{"compound": "monoclinic Ca3SnPb2Hg3O6Cl6", "space_group": "Cm", "method": "PBEsol+D3(BJ)", "remark": "doubtful: it includes the strain energy of another functional's geometry", "E_mix (ref. CaPbHgO2Cl2 and CaSnHgO2Cl2, both Cm) [meV atom⁻¹]": -3.066}
{"compound": "Ca3Sn2PbHg3O6Cl6", "space_group": "Cm", "method": "WC", "remark": "doubtful: it includes the strain energy of another functional's geometry", "E_mix (ref. CaPbHgO2Cl2 and CaSnHgO2Cl2, both Cm) [meV atom⁻¹]": -2.496}